Simulation summary

crystal, symmetry, case, method, result
MgAl2GeO6, P-3m1, -, GW (G0W0@HSE06), computed Eg^dir 3.319 eV
SiGe, P-4m2, +0.5% biaxial strain in the (100) plane, HSE06, computed Eg^dir 1.155 eV; median energy of optical excitations 4.578 eV; E_strained − E_unstrained 0.559 meV/atom; mean in-plane stress (negative in compression) 0.983 GPa
FrK2NbO4, I-42m, +1.5% shear strain between [110] and [001], B3PW91, computed Eg^dir 5.499 eV
Be₂HgZnTeSe₃, "Cm, #8", +1.6% biaxial strain in the (001) plane, HSE06, computed Eg^dir 1.384 eV